Calculated properties

the reaction Al(CH3)2Cl* → Al(CH3)2* + Cl* on Al/Ni-terminated NiAl(110) precovered with 2.4 dmap per nm², 1.64 nm² cell, dmap: 1-dimethylamino-2-propoxide
functional: r²SCAN+rVV10//rev-vdW-DF2
remark: the same calculation in rev-vdW-DF2 missed its lab check on clean surfaces' barriers; the layer has a lower arrangement that the search missed
energy barrier for the surface reaction from the adsorbed initial state: 0.25 eV

the gas-phase insertion TiBr4 + GeH2 → Ti(GeH2Br)Br3
functional: transition-state theory with Eckart tunneling on ωB97M-V//ωB97X-D3(BJ)
remark: this method missed its lab check on rates; overstated, as the saddle lies below the reactants; may be far slower at low pressure
common logarithm of the limiting high-pressure reaction probability per collision at 100 °C: -0.7
common logarithm of the limiting high-pressure reaction probability per collision at 200 °C: -1.3
common logarithm of the limiting high-pressure reaction probability per collision at 300 °C: -1.7
common logarithm of the limiting high-pressure reaction probability per collision at 400 °C: -2.0

W in Im-3m, Ta substituting for W at a ⟨100⟩ edge dislocation, slip vector ⟨100⟩ on (011), line sense along ⟨011⟩, one defect per 8.9 Å of dislocation length
functional: DFT-PBEsol
remark: the same calculation in r2SCAN missed its lab check
defect–dislocation binding energy, positive for attraction: 0.31 eV

indium gallium oxide (amorphous, 1 In per 5 Ga), O atom (neighbours Ga at 1.82 Å (which has 4 O), Ga at 1.90 Å (5 O), Ga at 1.92 Å (5 O)), defect-free, melt-quenched sample 8, broadened by 1 eV, energy scale aligned to the experimental peak of ZnO
functional: LAK with a full core hole on r²SCAN geometries
remark: not checked against measurements; a learned potential made the glass
peak absorption cross section at the oxygen K edge (1st peak out of 2): 0.86 Mb
O K-edge XAS peak cross-section (peak 2 of 2): 1.24 Mb

K adsorbed on free-standing single-layer GaSe
functional: hybrid DFT (HSE06)
remark: such sites, shapes and spins missed their lab check
net spin polarization N_↑ − N_↓ in the +1 charge state: 0.0 μB
nearest-neighbor K–Se distance in charge state +1: 3.38 Å
K atom height h relative to the outer atomic plane of the sheet at charge +1: 2.55 Å
QB(K) at q = +1: 0.91 e
net spin polarization N_↑ − N_↓ in the -1 charge state: 0.0 μB
nearest-neighbor K–Se distance in charge state -1: 3.11 Å

the reaction SiH2I2* → SiH2I* + I* on Ni-terminated δ-Ni2Si(100) (axes b < a < c) precovered with 2.9 PF3 per nm², 1.05 nm² cell
functional: rev-vdW-DF2
remark: the layer rearranges into a higher form than its reference, and a lower one may exist
breaking Si-I bond distance at the TS: 3.65 Å
rigid-slab imaginary frequency at the first-order saddle point, given as a positive number: 37 cm-1
q_Bader(ads) at the TS: -0.01 e
zero-point vibrational energy correction to the forward reaction barrier: 0.00 eV

amorphous InGaZnO_x (In/Ga/Zn molar ratio 1/3/6), Ga atom (with a share of the trapped electrons; neighbours O at 1.86, 1.87 and 1.94 Å; nearest metal Ga at 2.47 Å; 3.95 Å from the defect) at interstitial H (charge -1; as a hydroxyl; nearest metals Zn at 2.4 Å, In at 2.6 Å, Ga at 2.6 Å, Ga at 2.6 Å and Zn at 2.7 Å)
functional: HSE06 on r²SCAN geometries
remark: such values missed their lab check; a learned potential made the glass; metals trap two of the electrons, and in HSE06 such forms are almost never as stable as charge +1
quadrupole interaction constant C_Q of the ⁷¹Ga nucleus: -17.4 MHz
electric-field-gradient (EFG) asymmetry η: 0.50

clean Co(0001), Ti atom (in Cl2Ti; bonded to 2 Cl, and to 4 Co of the surface) of the adsorbed product of the step TiCl3* → TiCl2* + Cl* (earlier: TiCl4 dissociates at its bond to Cl), adsorbate coverage of 1.19 per nm²
functional: PBEsol ΔSCF on r²SCAN+rVV10 geometries
remark: its lab check passed, but had no case like this; its calibration, in a metal, may not carry over; the product may have lower forms; about the mean of a spin-split line; less sure for a transition metal in a compound
Ti 2p3/2 core-level binding energy (CLBE, Fermi-level reference, aligned to one measured peak): 454.25 eV

TS3 (SiF3-NHCH3 + H3PO4, Si–N cleavage path, SiCN cluster model, aq.), 3 further explicit waters, etchant at 1 mol/L, associative path; at this point: Si-O forms
functional: B3LYP-D4/C-PCM
length of the Si–N bond to the leaving group: 1.927 Å
imaginary frequency (absolute value): 84 cm-1
bond-forming Si–O distance: 2.998 Å
angle between the forming bond and the leaving-group bond: 91 degrees

unpassivated Ge(100) reconstructed into asymmetric dimers with p(2×2) periodicity, band of the rock of CH3 bonded to Si (mixed with the antisymmetric Si-C stretch of CH3 bonded to Si; the 3rd highest in wavenumber of 3 such; 2 modes per cell) at the reacting site after the step SiMe3(NMe2) → SiMe3* + NMe2*, 1.3 nm² per periodic cell
functional: DFT-PBEsol
remark: not checked against measurements; the product may have lower forms
out-of-plane IR intensity per cell: 0.1 km/mol

an O vacancy with added NH near the interface of amorphous HfO2 on amorphous SiO2, 1.2 Å into the amorphous HfO2 from interface 1
functional: TASK
remark: one site in one model; a metastable level in HSE06; its depth differs with its charge; the same calculation in HSE06 missed its lab check
Et − Ev (+1/0), a-HfO2: 0.24 eV

OsAl in Pm-3m, free-standing 1.12 nm thick (111) film, 13 atomic layers, both faces Al-terminated
functional: DFT (r2SCAN)
remark: this method missed its lab check on elements' work functions
electron work function: 4.84 eV

clean Ru(0001), gain peak (mostly the umbrella of CH3 bonded to Ru and Si) in the infrared difference spectrum (after less before, reacting groups only, field normal to the surface, 20 cm-1 line width) of the step SiHMe3 → SiMe3* + H*, 1.0 nm² per periodic cell
functional: r²SCAN+rVV10
remark: such values missed their lab check in r2SCAN+rVV10; the product may have lower forms
harmonic vibrational wavenumber ν̃: 1305 cm-1

GaN, interstitial rhodium atom, charge +2, spin 1/2, about Cs symmetry, nucleus: Ga with 4 N at 1.92 to 1.96 Å, 3.88 Å from the atom with the most spin
functional: DD-PBE0 on HSE06 geometries
remark: the isotropic part lacks core polarization
Fermi contact term for ⁶⁹Ga: 32.6 MHz
dipolar hyperfine coupling T(⁶⁹Ga) (A∥ = A_iso + 2T): 4.25 MHz

SrTiO3 in non-crystalline form, reaction Ti-O + NH3 → Ti-NH2 + H-O of one molecule with one Ti-O bond, at one 1.92 Å bond picked as typical, with the attacked Ti bonded to 5 O, and the leaving O to 3 Ti and 2 Sr at angles of 84°, 92°, 102° and 114° to the bond, in the product
functional: r²SCAN+rVV10
remark: a learned potential made the glass; other bonds change too; the attacked bond doesn't fully break
separation between the Ti under attack and the departing O: 2.04 Å
Ti(attacked)–N(molecule) distance: 2.11 Å
distance between the N of the molecule and the transferred H: 2.96 Å
r(leaving O···transferred H): 1.05 Å

InGaZnO4 quenched into the amorphous state at 270 K ps⁻¹, Zn atom (bonded to 4 O and 1 H; to 4 O without the defect; 2.21 Å from the defect) at an O vacancy holding one H (charge -1; as H on metal; the missing O was bonded to 1 In, 1 Ga and 2 Zn; nearest metals Ga at 1.7 Å, Zn at 1.9 Å, In at 2.1 Å, Zn at 2.2 Å and Zn at 3.4 Å)
functional: DFT (r2SCAN)
remark: such values missed their lab check; a learned potential made the glass; metals trap two of the electrons, and in HSE06 such forms are almost never as stable as charge +1
zinc-67 quadrupolar coupling C_Q: 20.0 MHz
electric-field-gradient (EFG) asymmetry η: 0.23

Al(CH3)2Cl adsorbed on Al/Cu-terminated η2-CuAl(001) (axes b < c < a)
functional: rev-vdW-DF2
ΔZPE of adsorption: 0.02 eV
net QTAIM charge on the adsorbate: -0.34 e
work function shift on adsorption at 1 adsorbate per 1.23 nm²: -0.04 eV
upper end of the adsorbate's harmonic vibrational spectrum: 3014 cm-1

clean cubic TaN(100) in a distorted geometry, O atom (bonded to C, and to Ta of the surface; O-C 1.20 Å, O-surface Ta 2.28 Å; one of 2 alike) of intact adsorbed W(CO)6, adsorbate coverage of 0.65 per nm²
functional: r²SCAN ΔSCF on r²SCAN+rVV10 geometries
remark: its lab check passed, but had no case like this; the thin slab distorts; the surface is metastable, as it has a lower form; a lower magnetic state wasn't used; the slab is probably too thin, so it may be 0.4 eV off
O 1s core-level binding energy (CLBE, Fermi-level reference, aligned to one measured peak): 532.81 eV

reaction MoO2Br2* → MoO2Br* + Br* on Si-terminated Mo3Si(110) precovered with 7.4 CH3 per nm², slab cell with a surface area of 1.35 nm²
functional: harmonic transition-state theory on RPBE//rev-vdW-DF2
remark: the surface itself rearranges; the layer rearranges into a higher form than its reference, and a lower one may exist; the layer has a lower arrangement that the search missed; may be too fast, as any rise to the separated fragments isn't counted; the reactant is unbound in this method, so this means little
log10 of the forward rate coefficient in s⁻¹ at 200 °C: 3.9
log10 of the forward rate coefficient in s⁻¹ at 300 °C: 5.4
log10 of the forward rate coefficient in s⁻¹ at 400 °C: 6.4

indium zinc oxide (amorphous, 1 In per 3 Zn), Zn atom (neighbours O at 1.94, 1.97 and 2.20 Å; H at 1.61 Å; nearest metal Zn at 2.76 Å; 1.61 Å from the defect) at interstitial H (charge -1; as H on metal; nearest metals Zn at 1.6 Å, In at 1.9 Å, Zn at 2.7 Å, Zn at 3.0 Å and Zn at 3.1 Å)
functional: r²SCAN ΔSCF
remark: not checked against measurements; a learned potential made the glass; usually not the lowest form at this charge; without the cell's charged background, about 0.2 eV higher per unit of positive charge
ΔEB(Zn 2p) with respect to the pristine-film Zn average: 0.33 eV

hydroxylated ZrO2(001) of the monoclinic phase, with 7.5 bridging OH groups per nm², reaction O-Ta(NMe2)4* + H2O → O-Ta(NMe2)3(OH)* + HNMe2 (co-reactant's ligand exchange; following O-H* + Ta(NMe2)5 → O-Ta(NMe2)4* + HNMe2; the grafted Ta is bonded to two O of the surface), A_cell = 1.07 nm²
functional: r²SCAN+rVV10
remark: the saddle covers only a later part of the step
TS bond length of the new Ta-O bond: 2.17 Å
TS bond length of the new H-O bond: 1.26 Å
TS bond length of the new H-N bond: 1.02 Å
transition-state O-H bond length, shorter of the two bonds broken: 1.17 Å
transition-state O-H bond length, longer of the two bonds broken: 2.38 Å
saddle-point distance R(Zr···N) of the bond broken in the reaction: 3.79 Å

8-formula-unit perovskite SrZrO3 cell containing 2 Nd in place of Sr and 1 vacant Sr site, lowest-energy configuration found, zero stress, space group Pm, pseudocubic axes with a ≤ b ≤ c
functional: r²SCAN+rVV10
remark: not checked against measurements; includes local shifts around the defects
average polar shift of Zr in the a direction: 0.028 Å
b component of the average Zr polar displacement: 0.000 Å
mean polar off-centring of zirconium along the c axis: 0.033 Å
point-charge polarization with formal ionic charges: 9.9 μC/cm2

Hf0.5Zr0.5O2 + 3.12 at.% Ba (cation basis), orthorhombic Pbca, antipolar, with 1.56% of O sites empty to balance the dopant charge, lattice-matched to the polar phase's (111) plane under 0% biaxial strain, own minimum-energy orientation, cation disorder from a single Zr16Hf15BaO63 SQS
functional: HSE06 on r²SCAN+rVV10 geometries
remark: not checked against measurements
calculated band gap (counting any defect levels): 5.54 eV

gaseous MoMe3, name: trimethylmolybdenum
functional: binary-encounter-Bethe (BEB) theory on G0W0 levels//ωB97X-D3(BJ)
remark: not checked against measurements
total electron impact ionisation cross-section at 50 eV: 16.7 Å²
total electron impact ionisation cross-section at 70 eV: 17.2 Å²
total electron impact ionisation cross-section at 100 eV: 16.4 Å²
total electron impact ionisation cross-section at 200 eV: 12.7 Å²
total electron impact ionisation cross-section at 500 eV: 7.33 Å²
total electron impact ionisation cross-section at 1000 eV: 4.41 Å²